First-principles data

Within DFT (r2SCAN), a Ga atom (bonded to 5 O; 2.27 Å from the defect) at interstitial H (charge +1; as a hydroxyl; nearest metals Zn at 2.2 Å, Ga at 2.3 Å, Zn at 2.4 Å, Zn at 2.6 Å and Ga at 2.6 Å) in a-Ga-Zn-O (cation ratio Ga:Zn = 1:1) (remark: not checked against measurements; a learned potential made the glass; without the cell's charged background, about 0.2 eV higher per unit of positive charge; with the core hole its sign may differ) is found to have a Ga 1s binding energy shift in the initial-state approximation, relative to the Ga mean in the pristine film of 0.10 eV and a defect-induced initial-state shift in the Ga 1s binding energy of the same atom of 0.25 eV.

H2F3⁻-mediated Si–N bond scission in the SiCN model cluster Si(CH3)(OH)2-NHSiH3 in water (microsolvated by 3 extra waters, 1 mol/L etchant, associative route) was studied in PBE0-D3(BJ)/SMD//B3LYP-D4 (remark: this method missed its lab check; ωB97M-V's Si-N barriers are far below those from measured etch rates), where its Gibbs free energy barrier at 25 °C (largest rise from the reactants or any preceding minimum) equals 61.3 kJ mol⁻¹ and its log10 of the Eyring rate constant per bond (s⁻¹) at 25 °C and 1 M etchant equals 2.1.

the reaction Ir(CH2CHCHCH2)(Cp)* → Ir(cyclo[CCHCHCHCH])(CH2CHCHCH2)* + H* on Ir(111) precovered with 7.4 O per nm² (surface cell area 1.61 nm²) was studied in harmonic transition-state theory on rev-vdW-DF2 (remark: this method missed its lab check on clean surfaces' barriers; may be too fast, as any rise to the separated fragments isn't counted), where its log10(kf/s⁻¹) at 200 °C equals 10.2, its log10(kf/s⁻¹) at 300 °C equals 10.8 and its log10(kf/s⁻¹) at 400 °C equals 11.3.

a single H atom on free-standing monolayer 1H-MoS2 with two S vacancies, one per face, as close together as possible was studied in r2SCAN+rVV10 (remark: r2SCAN+rVV10 missed the one such barrier measured), where its E(TS) − E(sheet) − E(free atom) for passage through the sheet equals -2.44 eV, its energy relative to ½ H2 at the transition state for passing through equals -0.11 eV and its relative energy of the penetration transition state, pristine-sheet adatom reference equals -1.68 eV.

Within DFT (r2SCAN), a complex of a missing copper atom and hydrogen at an interstitial site in cuprite (cuprous oxide) (charge 0, C3v symmetry, local vibrational mode: the 2nd highest of 5, a bend or wag of H across its bond to O, 2-fold degenerate) (remark: may depend on the cell's size and k-points) is found to have a harmonic frequency shift on replacing the defect's hydrogen with deuterium of -316.6 cm-1 and a ratio of harmonic wavenumbers before and after replacing the H atom in the defect with deuterium of 1.379.

A Ga atom (bonded to 4 O; 2.90 Å from the defect) at interstitial H (charge -1; as a hydroxyl; nearest metals Ga at 2.5 Å, Zn at 2.6 Å, Zn at 2.6 Å, Zn at 2.9 Å and Ga at 2.9 Å) in In-Ga-Zn oxide (amorphous, 1:1:4 metal atomic ratio) was studied in HSE06 on r2SCAN geometries (remark: such values missed their lab check; a learned potential made the glass; it may ionize in a larger cell; metals trap two of the electrons, and in HSE06 such forms are almost never as stable as charge +1), where its ⁷¹Ga quadrupolar coupling constant C_Q equals 9.0 MHz.

Within HSE06 on r2SCAN geometries, an O atom (bonded to 2 In, 1 Ga and 1 Zn; 2.26 Å from the defect) at an O vacancy (charge +2; the missing O was bonded to 2 In, 1 Ga and 1 Zn; nearest metals Ga at 1.6 Å, Zn at 1.9 Å, In at 2.5 Å, In at 2.7 Å and In at 3.3 Å) in In-Ga-Zn oxide (amorphous, 2:1:2 metal atomic ratio) (remark: such values missed their lab check; a learned potential made the glass; includes a lasting rearrangement of the glass; the sign means little, as η is near 1) is found to have a NQCC C_Q for ¹⁷O of 3.58 MHz.

The etch step (*N)2Si(OH)2 + H2O(g) → (*N)Si(OH)3 + *NH (H2O breaking the Si-N back bond, with a neighbouring group of the surface as the proton's relay; once the site has reacted with 1 H2O) on amorphous Si3N4 with 4.3 NH2 and 4.3 NH per nm² (at the Si that starts bonded to O at 1.63, O at 1.66, N at 1.75 and N at 1.79 Å, whose 1.75 Å bond breaks, 1.16 nm² cell) was studied in r2SCAN+rVV10 (remark: one patch of a glass that a learned potential made; one site of one small amorphous model; the surface is metastable, as it has a lower form), where its slab HOMO energy vs. vacuum before the reaction step equals -4.95 eV and its slab LUMO energy vs. vacuum before the reaction step equals -1.01 eV.

Within r2SCAN+rVV10, polar orthorhombic (Pca21) Hf0.5Zr0.5O2 with Sc on 12.5% of the cation sites and W on 6.25% of the cation sites (stress-free, one quasi-random Hf13Zr13Sc4W2O64 cell) is found to have a mean Bader charge on Sc atoms of 2.14 e, a mean Bader charge on Hf atoms of 2.73 e, a mean Bader charge on Zr atoms of 2.69 e, a mean Bader charge on W atoms of 3.13 e and a mean Bader charge on O atoms of -1.33 e.

an MFM capacitor at 0 V (ferroelectric: Pca21 Hf0.5Zr0.5O2 (111), both electrodes: Rh (111)) (6 cation planes thick, ordered alloy, fcc Rh strained to fit the film, abrupt single-domain model, polarization counted from cubic fluorite, with 1/2 H added for each outermost cation at its top interface, polarized toward the top interface, at the interface that the polarization points toward) was studied in r2SCAN+rVV10 (remark: not checked against measurements), where its areal number density of film Zr to electrode Rh contacts equals 15.5 per nm², its length of the shortest contact between zirconium in the film and rhodium in the electrode equals 2.88 Å, its average Zr–Rh contact length (Zr in the film, Rh in the electrode) equals 3.32 Å, its areal number density of film Hf to electrode Rh contacts equals 13.3 per nm², its length of the shortest contact between hafnium in the film and rhodium in the electrode equals 2.92 Å and its average Hf–Rh contact length (Hf in the film, Rh in the electrode) equals 3.28 Å.

Within PBEsol on r2SCAN geometries, interstitial Ti in Ta2C [P-3m1] (remark: not checked against measurements; a lower, disordered structure isn't counted) is found to have a solution energy of Ti relative to bulk Ti of 6.57 eV.

Within r2SCAN with semicore states, an O atom (bonded to 4 In at 2.09 to 2.25 Å) in amorphous In2O3 (defect-free, quenched sample 5) (remark: such values missed their lab check; a learned potential made the glass) is found to have a NQCC C_Q for ¹⁷O of 3.15 MHz.

Within r2SCAN on r2SCAN+rVV10 geometries, an N atom (in NH; bonded to H, and to 4 Ta of the surface) of the adsorbed product of the step NH2* → NH* + H* (earlier: NH2 is adsorbed alone) on bare Ta(110) (coverage 0.81 per nm²) (remark: the product may have lower forms) is found to have a Bader effective charge of nitrogen in the ground state of -1.55 e, a Bader charge of N with the core hole (hole charge included) of -1.37 e and an increase in the adsorbate's Bader electron population with the core hole (an overestimate of the charge transfer) of 0.61.

the reaction Cu(hfac)2(g) + [Al(N(CH3)2)3]2(g) + 13/2 H2(g) → CuAl(s) + Al(N(CH3)2)2(hfac)(g) + 4 CH3NCH2(g) + CH3CCH(g) + C2H4(g) + 2 H2O(g) + 6 HF(g) (hfac: hexafluoroacetylacetonate) was studied in ωB97M-V with measured sublimation enthalpies and rev-vdW-DF2's formation energy of the solid (remark: this method missed its lab check), where its reaction enthalpy at 298 K equals 2.15 eV.

Within DFT (r2SCAN), a complex of substitutional carbon on the oxygen site and substitutional yttrium on the hafnium site in polar orthorhombic hafnium oxide [Pca21] (charge +1, at a 3-fold site of O, C1 symmetry, local vibrational mode: the only one) is found to have a mode kinetic energy fraction on the defect C of 0.83, a fraction of the mode's kinetic energy on an O atom 1.52 Å from the defect's C (larger fraction of 2 such atoms) of 0.07 and a proportion of the vibrational mode's kinetic energy carried by an O neighbour 1.52 Å away from the C of the defect (lesser share of 2 such neighbours) of 0.06.

The Al-Co pair (Al on Cu's site and Co on Cu's site) in Cu (copper) [Fm-3m] (supercell of 108 sites, pair distance 4.38 Å, ideal sites 4.37 Å apart, 2 shared host neighbours) was studied in DFT (r2SCAN), where its change in total relaxation volume on association of the two defects equals -0.1 Å^3, its maximum host-atom displacement equals 0.02 Å, its QTAIM atomic charge q(Al) equals 1.76 e, its nearest Al–Cu separation equals 2.54 Å, its distance of the aluminum atom from its nominal lattice position equals 0.00 Å and its QTAIM atomic charge q(Co) equals 0.19 e.

Within ωB97M-V/SMD//B3LYP-D4, Si-O bond cleavage in SiF-O by aqueous H3PO4, at a vertex of the Si6O9 prism on the lateral edge between its two triangles, other vertices bearing H (SiO2 cluster model) (microsolvated by 3 extra waters, 1 mol/L etchant, associative route) (remark: this method missed its lab check) is found to have a ΔE_elec of the adduct intermediate Int3 vs. separated reactants of -14.1 kJ mol⁻¹ and an electronic energy of the post-reaction complex with respect to the separated reactants of -33.0 kJ mol⁻¹.

Pd on Ga's site in wurtzite GaN [P63mc] (neutral, 3 unpaired electrons, 1e20 defects/cm³) was studied in PBEsol (partly with r2SCAN force constants) + T-matrix and Boltzmann transport (remark: the same calculation in r2SCAN missed its lab check; leaves out scattering by the defect's spin or reorientation), where its in-plane (⊥ c) lattice thermal conductivity at room temperature equals 116 W/mK and its c-axis lattice thermal conductivity κL at room temperature equals 115 W/mK.

the gas-phase addition of H2S to MoOCl4 to form Mo(OH)(SH)Cl4 was studied in PW6B95-D3(BJ)//ωB97X-D3(BJ) (remark: not checked against measurements), where its heat of reaction ΔH at 298 K equals 68.3 kJ mol⁻¹.

Within DFT (r2SCAN), iodine hopping between interstitial positions in TiSi (titanium monosilicide) [Pnma] (resting state I_Si plus kicked-out Si, rate-limiting saddle of three-dimensional migration, CN = 3 Si + 4 Ti, off-lattice host Ti) is found to have a QTAIM atomic charge q(I) of -0.91 e and a V_Bader(I) of 22.4 Å^3.

Within rev-vdW-DF2, the ZrSSe-on-HfSe2 bilayer, with the ZrSSe layer ordered Se-Zr-S upward, going from AbC AbC to AbC BcA stacking by sliding (registry given bottom first, anions in caps, strained to a shared lattice constant a) (remark: not checked against measurements) is found to have a unit-cell parameter of 3.723 Å, a change in the potential step ΔV = V(vacuum above) − V(vacuum below) of 25.7 mV and an out-of-plane 2D switchable polarisation (magnitude of ΔPz/2) of 0.114 pC/m.

Substitutional rhenium on the cadmium site in CdMg3Te4 [P-43m] (chemically ordered alloy) was studied in hybrid DFT (HSE06), where its ZPL of the conduction-band-to-defect transition (initial charge state +1) equals 1.85 eV, its Franck–Condon shift for electron capture at charge +1 equals 0.41 eV, its mean phonon energy Eph for capture of an electron by the +1 charge state equals 21 meV, its HR factor S, lower limit (e⁻ capture, charge state +1) equals 20.0, its classical energy barrier to non-radiative electron capture by the defect in charge state +1 equals 1.25 eV and its vertical emission energy for radiative electron capture by the +1 state equals 1.44 eV.

the gas-phase protolysis HfCl4 + CH3CH(CH3)OH → Hf(CH3CH(CH3)O)Cl3 + HCl was studied in transition-state theory with Eckart tunneling on r2SCAN-D4//ωB97X-D3(BJ) (remark: the same calculation in ωB97M-V missed its lab check on rates), where its log10 rate constant (cm3 molecule-1 s-1, 100 °C, high-P limit) equals -12.8, its log10 rate constant (cm3 molecule-1 s-1, 200 °C, high-P limit) equals -13.2, its log10 rate constant (cm3 molecule-1 s-1, 300 °C, high-P limit) equals -13.5 and its log10 rate constant (cm3 molecule-1 s-1, 400 °C, high-P limit) equals -13.6.

MoF6* + SiI3* → MoF5* + SiFI3* on Si-terminated h-MoSi2(10-11) was studied in optB88-vdW//rev-vdW-DF2 (remark: this method puts whole depositions too far uphill; the surface itself rearranges; an adsorbate has partly split), where its reaction energy relative to isolated adsorbed species, without coadsorbate interactions equals 0.00 eV.